First-principles data

According to DFT-r2SCAN, diffusion of the pair of substitutional Mg and a vacancy on Si sites along the (110) twin boundary in MnP-type NiSi (remark: not checked against measurements) has a barrier height for diffusive migration along [001] of 1.90 eV, a barrier height for diffusive migration along [1-10] of 1.90 eV, a migration barrier along the easiest direction, referenced to bulk of 0.56 eV and a migration barrier in the easiest direction minus the bulk's, plus the segregation energy of -0.63 eV.
At the RPBE level, diffusion of the pair of substitutional Ge and a vacancy on Ni sites along the Σ3 (111)[1-10] symmetric tilt grain boundary in CsCl-type NiAl (remark: not checked against measurements; a path might leave an antisite behind; a lower path may exist) shows a barrier height for diffusive migration along [1-10] of 2.11 eV, a barrier height for diffusive migration along [11-2] of 2.11 eV, a migration barrier along the easiest direction, referenced to bulk of -0.34 eV and a migration barrier in the easiest direction minus the bulk's, plus the segregation energy of -1.60 eV.
According to RPBE on r2SCAN geometries, vacancy-assisted Zr migration in NbAl3 (I4/mmm, No. 139) (on the Al sublattice, in a pair with one Al vacancy) (remark: not checked against measurements; activation energies built on it missed their lab check) has an Em in the (001) plane of 1.29 eV, an Em (3D), upper bound of 1.72 eV and a highest transition-state energy among the impurity hops, referenced to the ground-state impurity–vacancy complex of 1.29 eV.
According to RPBE, diffusion of the pair of substitutional Zn and a vacancy on Ru sites along the Σ3 (112)[1-10] symmetric tilt grain boundary in CsCl-type RuAl (remark: not checked against measurements; a path might leave an antisite behind) has a barrier height for diffusive migration along [11-1] of 2.93 eV, a migration barrier along the easiest direction, referenced to bulk of 0.11 eV and a migration barrier in the easiest direction minus the bulk's, plus the segregation energy of -0.54 eV.